- tetragonal Pu-Ir compound Pu$_5$Ir$_3$ in I4/mcm: r²SCAN mean imaginary dielectric constant ε₂ due to interband transitions at wavelengths of 800 to 2500 nm 52
- orthorhombic Sc$_2$SbO in Pmmn: r²SCAN mean imaginary dielectric constant ε₂ due to interband transitions at wavelengths of 800 to 2500 nm 11
- hexagonal Nb-Co-Ir compound NbCoIr in P6$_3$/mmc: r²SCAN mean imaginary dielectric constant ε₂ due to interband transitions at wavelengths of 800 to 2500 nm 33
- BaCaIn2Sn2 in P-3m1: r²SCAN mean imaginary dielectric constant ε₂ due to interband transitions at wavelengths of 800 to 2500 nm 12
- tetragonal cerium indium germanide (Ce$_2$InGe$_2$) in P4/mbm: r²SCAN mean imaginary dielectric constant ε₂ due to interband transitions at wavelengths of 800 to 2500 nm 30
- orthorhombic Ca-Zn-In compound Ca$_3$ZnIn in Cmcm: r²SCAN mean imaginary dielectric constant ε₂ due to interband transitions at wavelengths of 800 to 2500 nm 34
- rhombohedral Ba-Ag-Au-Ga compound Ba$_2$AgAu$_6$Ga in R-3m: r²SCAN mean imaginary dielectric constant ε₂ due to interband transitions at wavelengths of 800 to 2500 nm 27
- orthorhombic zirconium nickel phosphide (Zr$_2$NiP) in Amm2: r²SCAN mean imaginary dielectric constant ε₂ due to interband transitions at wavelengths of 800 to 2500 nm 31
- Hf3PdAl3Si2 in P-62m: r²SCAN mean imaginary dielectric constant ε₂ due to interband transitions at wavelengths of 800 to 2500 nm 37
- tetragonal Sr-Co-Al compound SrCo$_2$Al$_9$ in I4$_1$/amd: r²SCAN mean imaginary dielectric constant ε₂ due to interband transitions at wavelengths of 800 to 2500 nm 43
- rhombohedral Y$_8$Pt$_3$AsTe$_4$ in R-3m: r²SCAN+rVV10 mean imaginary dielectric constant ε₂ due to interband transitions at wavelengths of 800 to 2500 nm 17
- tetragonal Ag-Au compound Ag$_4$Au$_5$ in I4/mmm: r²SCAN mean imaginary dielectric constant ε₂ due to interband transitions at wavelengths of 800 to 2500 nm 25
- WPd2Au in P4/mmm: r²SCAN mean imaginary dielectric constant ε₂ due to interband transitions at wavelengths of 800 to 2500 nm 37
- La2Rh5InSi2 in P4/mbm: r²SCAN mean imaginary dielectric constant ε₂ due to interband transitions at wavelengths of 800 to 2500 nm 27
- rhombohedral Fe-Al compound Fe$_3$Al$_{13}$ in R3c: r²SCAN mean imaginary dielectric constant ε₂ due to interband transitions at wavelengths of 800 to 2500 nm 34
- monoclinic barium palladium tin antimonide (Ba$_2$Pd$_6$SnSb) in C2/m: r²SCAN mean imaginary dielectric constant ε₂ due to interband transitions at wavelengths of 800 to 2500 nm 24
- Zr$_2$AlC MAX phase: r²SCAN mean imaginary dielectric constant ε₂ due to interband transitions at wavelengths of 800 to 2500 nm 21
- tetragonal Eu-Mg-Ga compound EuMgGa$_3$ in I-4m2: r²SCAN mean imaginary dielectric constant ε₂ due to interband transitions at wavelengths of 800 to 2500 nm 34
- orthorhombic yttrium zinc silicide (Y$_6$Zn$_5$Si) in Cmmm: r²SCAN mean imaginary dielectric constant ε₂ due to interband transitions at wavelengths of 800 to 2500 nm 20
- tetragonal USbTe in P4/nmm: r²SCAN+rVV10 mean imaginary dielectric constant ε₂ due to interband transitions at wavelengths of 800 to 2500 nm 18
- tetragonal Sc-Ni-Ga compound Sc$_5$NiGa$_4$ in P4/mmm: r²SCAN mean imaginary dielectric constant ε₂ due to interband transitions at wavelengths of 800 to 2500 nm 33
- BaPd4Ge in C2/m: r²SCAN mean imaginary dielectric constant ε₂ due to interband transitions at wavelengths of 800 to 2500 nm 32
- tetragonal yttrium rhodium iridium boride (YRhIrB$_2$) in I-4m2: r²SCAN mean imaginary dielectric constant ε₂ due to interband transitions at wavelengths of 800 to 2500 nm 15
- monoclinic lanthanum rhodium germanide (La$_3$Rh$_2$Ge$_4$) in C2/m: r²SCAN mean imaginary dielectric constant ε₂ due to interband transitions at wavelengths of 800 to 2500 nm 31